formula & functional & shortest distance to an Ta atom at the most stable adsorption site [Å] & height h at the preferred adsorption site, above the top atom of the clean surface [Å] & Bader charge at the lowest-energy site [e] & abs(m_s) of the adatom from Hirshfeld partitioning, lowest-energy adsorption site [μB] \\
\hline
single Ge adatom on the Ta(100) surface & r2SCAN+rVV10 & 2.66 & 1.35 & -1.14 & 0.00 \\